near-interface V_As plus H for Al2O3 on In-terminated InAs(001), 2.0 Å into the InAs from interface 1, the upper cation-terminated (001) face of InAs against Al2O3; HSE06 hybrid DFT (remark: one site in one model; includes a wider rearrangement of the stack; the defect moves or rebonds away from this site; its depth differs with its charge; not checked against measurements); binding energy (positive if bound) relative to interstitial H 7.0 Å into the InAs (Fermi level at the VBM of InAs) -0.35 eV; binding energy (positive if bound) relative to interstitial H 7.0 Å into the InAs (Fermi level at mid-gap of InAs) -0.1 eV